Computed values

- Si3GeO8 in P1: DFT (r2SCAN) unit-cell edge length a 4.952 Å, unit-cell edge length b 7.084 Å, unit-cell parameter c 7.190 Å
- D023 zirconium trialuminide in I4/mmm, Zn_Al (site 2 of 3), 8.33% Zn: DFT (PBEsol) density of states within about 0.4 eV of the Fermi energy 0.276 states/eV per atom
- TiInO₃ in R3c: MACE-MPA-0 (machine-learned potential) incompressibility 156 GPa
- cupric oxide (CuO) in P4₂/mmc, (101) surface plane, 10.1 Å film: BLYP+U (remark: doubtful: it includes the strain energy of another functional's geometry) surface energy per unit area 0.4 J m-2
- marcasite-type OsP2 in Pnnm, neutral Os-on-P antisite, 24-atom cell: DFT (PBEsol) theoretical HOMO-LUMO energy gap ΔE_HL 0.000 eV
- CoNiGeSi in P21, (100) surface, 13.7 Å film: WC work function Φ 4.5 eV
- Pt₆Au₅Zn in P-6m2, Ag_Au (site 2 of 3), 20% Ag: DFT (PBE) density of states within about 0.4 eV of the Fermi energy 0.493 states/eV per atom
- WMoN2 in P3m1, (11-20) surface, 4.4 Å film: DFT (PBE) work function Φ 3.5 eV
- Cd₃F₂BrCl₃ in Fmm2: DFT (PBEsol) conduction-band effective mass 0.31 m_e
- Mg2ZnO3 in Immm, (001) surface, 18.1 Å film: DFT (PBEsol) (remark: doubtful: it includes the strain energy of another functional's geometry) surface energy per unit area 2.2 J m-2
- AuCdSb in F-43m: DFT (PBE) V/N 25 A^3/atom
- CoCuSi₂ in Pmn2₁: SevenNet-0 (machine-learned potential) (remark: doubtful: it relaxed to a cell whose proportions differ from the given one's by over 8%) incompressibility 142 GPa
- MgZnSe₂ in P6₃mc, (10-10) surface plane, 3.6 Å film: PBE0@PBE E_vac − E_VBM 7.1 eV
- Ta₂W₃C₂N₃ in P3m1, H_N (site 1 of 3), 11.1% H: DFT (PBEsol) density of states within about 0.4 eV of the Fermi energy 0.261 states/eV per atom
- bcc molybdenum, (001) surface plane, 9.5 Å film: DFT (LDA) density of states within about 0.2 eV of the Fermi energy 0.974 states/eV per atom
- FeRu3, (0001) film, about 8 Å thick: DFT (PBEsol) (remark: doubtful) work function Φ 5.2 eV